{"formula": "ligand redistribution Ta(CH3)3Cl2(g) + AlH3(g) → TaH(CH3)3Cl(g) + AlH2Cl(g)", "xc": "ωB97X-D3(BJ)", "length of the first reactant's tantalum–chlorine bond undergoing reaction [angstrom]": 2.33, "Mayer bond index for the Ta-Cl bond that reacts in the first reactant": 1.11, "Hirshfeld partial charge on the Ta atom of the first reactant [e]": 0.68, "Al–H interatomic distance for the bond undergoing reaction in the second reactant [angstrom]": 1.59, "Mayer bond order of the reacting Al-H bond in the second reactant": 0.95, "Hirshfeld charge of the aluminum atom in the second reactant [e]": 0.49}
{"formula": "glassy InGaZnO4", "case": "O atom (bonded to 1 In, 1 Ga and 1 Zn; 3.25 Å from the defect) at an O vacancy (charge 0; the missing O was bonded to 1 In and 2 Zn; nearest metals Zn at 1.9 Å, In at 1.9 Å, Zn at 2.3 Å, Ga at 2.8 Å and Ga at 3.0 Å)", "xc": "r2SCAN", "remark": "such values missed their lab check; a learned potential made the glass", "¹⁷O quadrupole coupling constant (C_Q) [MHz]": 5.22, "quadrupole asymmetry parameter η": 0.52}
{"formula": "hexagonal lanthanum oxide", "sg": "P-3m1", "case": "titanium at an interstitial site", "xc": "r2SCAN with HSE06 band edges", "remark": "a lower state may be missing", "ZPL for capture of a valence-band hole (initial charge state +2) [eV]": 2.84, "lattice reorganization energy λ (h⁺ capture, initial q = +2) [eV]": 1.38, "average phonon energy for hole capture in charge state +2 [meV]": 42, "classical barrier for nonradiative hole capture in charge state +2 [eV]": 0.38, "photoluminescence linewidth at 300 K for recombination of a valence-band hole with the defect in charge state +2 [eV]": 0.69}
{"formula": "asymmetric CSL boundary of fcc Ir with an O interstitial, Σ75, 52.2°, (3 -4 0)/(2 -11 10)", "case": "site ranked 2 of 132 from the most stable by a learned potential, 0.9 solute atoms per nm²", "xc": "RPBE", "remark": "not checked against measurements", "E_seg relative to the most stable site in bulk Ir (negative if bound) [eV]": -1.81}
{"formula": "isolated cesium atom on a free-standing hexagonal BN monolayer with a single boron vacancy", "xc": "HSE06+rVV10 on r2SCAN+rVV10 geometries", "remark": "the same calculation in r2SCAN+rVV10 missed its lab check", "maximum binding energy over all sites, relative to the free atom (positive = bound) [eV]": 4.27, "transition-state energy relative to the isolated atom, for passage through the sheet [eV]": 3.98, "most favourable site energy, adatom on the perfect sheet taken as zero [eV]": -3.99, "transition-state energy for passing through the sheet, relative to an adatom on the pristine sheet [eV]": 4.26}
{"formula": "gas-phase reaction Mo(PhEt)2 → Mo(PhEt) + PhEt", "case": "PhEt: ethylbenzene", "xc": "ωB97M(2)//PBE0-D3(BJ)", "remark": "not checked against measurements", "ΔH_diss(298 K) of the bond [kJ/mol]": 390.0}
{"formula": "gas-phase dissociative electron attachment e⁻ + Mo(NtBu)(NH2) → Mo(NH2)⁻ + NtBu", "xc": "PBE0-D3(BJ)//ωB97X-D3(BJ)", "remark": "not checked against measurements", "0 K thermochemical limit for the reaction [eV]": 4.12}
{"formula": "OH-terminated amorphous SiO2 (4.1 OH/nm²)", "case": "reaction O-H* + O-WF5* → (O)2WF4* + HF (later ligand exchange; following O-H* + WF6 → O-WF5* + HF; the grafted W is bonded to one O of the surface), 1.45 nm² cell", "xc": "ωB97M-V//r2SCAN+rVV10", "remark": "not checked against measurements; one patch of a glass that a learned potential made", "reaction energy ΔEr to the isolated products [eV]": 0.73, "energy change of reaction to the separated products at the most favorable site identified [eV]": 0.69, "surface reaction energy excluding product desorption [eV]": 0.37, "product desorption energy [eV]": 0.36}
{"formula": "the reaction Al(CH3)Cl2* → Al(CH3)Cl* + Cl* on Mo(110)", "xc": "optB88-vdW//rev-vdW-DF2", "remark": "the same calculation in rev-vdW-DF2 missed its lab check; no saddle, as the path falls straight to the products; a reactant or product has no intact minimum; further bonds break past the saddle", "maximum energy along the proposed reaction path, relative to the gas-phase reactant [eV]": -2.35}
{"formula": "one He atom on free-standing monolayer h-BN with a four-atom hole (one N and its three neighbours) whose 6 rim atoms each carry one H", "xc": "r2SCAN+rVV10", "remark": "r2SCAN+rVV10 missed its lab check on the few such cases measured", "energy at the translocation transition state relative to the isolated gas species and membrane [eV]": 0.226, "E(physisorbed system) − E(clean surface) − E(free adsorbate) [eV]": -0.018, "penetration barrier relative to the physisorption minimum [eV]": 0.244}
{"formula": "Zn at the Cu(111)/TaN(0001) coincidence interface with N-terminated WC-type TaN", "case": "one solute atom per 0.66 nm², matched at 4:3 surface cells, rotated by 30°, TaN strained by -0.6% and -0.6%", "xc": "r2SCAN", "remark": "not checked against measurements; an idealized interface, with no sites tried inside the TaN; the fracture surfaces are metastable", "fracture-surface segregation energy of a solute from a substitutional site in bulk Cu to the TaN fracture surface, negative if bound [eV]": 0.14}
{"formula": "carbon", "sg": "Fd-3m", "case": "defect pair of boron at a substitutional site and magnesium at a substitutional site, in its lowest form at each charge", "xc": "HSE06", "formation enthalpy change ΔHf of the defect (q = -1, EF = E_VBM) at -1.5% hydrostatic volumetric strain [meV]": 496, "formation enthalpy change ΔHf of the defect (q = -1, EF = E_VBM) at +1.5% hydrostatic volumetric strain [meV]": -491, "formation energy relative to the unstrained crystal at -2% biaxial strain in the (001) plane, most stable orientation, defect charge -1, Fermi energy at the valence band edge [meV]": 969, "formation energy relative to the unstrained crystal at +2% biaxial strain in the (001) plane, most stable orientation, defect charge -1, Fermi energy at the valence band edge [meV]": -1450, "E_form(ε = -1%) − E_form(ε = 0), uniaxial σ ∥ [110], q = -1, EF = EV, lowest-energy orientation [meV]": 174, "E_form(ε = +1%) − E_form(ε = 0), uniaxial σ ∥ [110], q = -1, EF = EV, lowest-energy orientation [meV]": -400}
{"formula": "rutile TiO2 with 2 Y for Ti and 1 O vacancy in 8 formula units", "case": "lowest arrangement found, (001) film at -2% biaxial strain, space group C2", "xc": "LDA", "remark": "not checked against measurements; its symmetry isn't settled", "strain energy E_strain relative to the zero-stress cell [meV per formula unit]": 21.5, "avg. in-plane stress (tensile +, compressive −) [GPa]": -5.0}
{"formula": "Ni5Al3", "sg": "Cmmm", "case": "(010) top surface, current along [001], single crystal with fully diffuse surfaces, with the a axis shorter than b", "xc": "r2SCAN + a Boltzmann size-effect model", "remark": "not checked against measurements; its bulk resistivity comes from a calculation that missed its lab check", "resistivity at 295 K for a film thickness of 5 nm [micro-ohm cm]": 17.1, "resistivity at 295 K for a film thickness of 10 nm [micro-ohm cm]": 14.2, "resistivity at 295 K for a film thickness of 20 nm [micro-ohm cm]": 12.6}
{"formula": "O_i defect in amorphous In-Ga oxide, cation ratio In:Ga = 1:5", "case": "at a site where it rests at charge 0 as a peroxide ion, with O bonded to Ga at 1.99 Å, Ga at 2.07 Å, and O bonded to Ga at 1.88 Å, Ga at 2.34 Å", "xc": "DD-PBE0", "remark": "a learned potential made the glass; not checked against measurements, and a related check on crystals missed; a single hole may be bound too weakly; one site in one model; a lower form of another sort isn't counted", "(0/−) level's depth below the conduction band minimum [eV]": 2.18, "(−/2−) level's depth below the conduction band minimum [eV]": 2.72, "(0/−) level relative to the valence band maximum [eV]": 2.16, "(−/2−) level relative to the valence band maximum [eV]": 1.62}
{"formula": "clean Ru(0001)", "case": "methoxo(methyl)bis(methylcyclopentadienyl)hafnium adsorbed on a full inhibitor layer of butanal (bound by butanal → C4H7O* + ½ H2; 3.8 per nm²), 1.57 nm² cell, gas at 10 Pa", "xc": "transition-state theory on r2SCAN+rVV10", "remark": "not checked against measurements; with estimated vibrations", "log₁₀ of the equilibrium fractional surface coverage of the undissociated molecule at 250 °C, reactions excluded": -7.6}